DFT results

Q: What does RPBE on r2SCAN geometries give for platinum diffusion by exchange with a vacancy in AlRh (space group Pm-3m) (substitutional on the Al site, paired with V_Al) (remark: the same calculation in r2SCAN missed its lab check; an upper bound)?
A: The extrinsic diffusion activation energy (fixed vacancy concentration) is 2.42 eV.

Task: estimate the optB86b-vdW on r2SCAN geometries result for indium diffusion by exchange with a vacancy in NbC (space group Fm-3m) (substitutional on the Nb site, paired with V_Nb) (remark: the same calculation in r2SCAN missed its lab check; an upper bound).
Answer: extrinsic diffusion activation energy (fixed vacancy concentration) 3.92 eV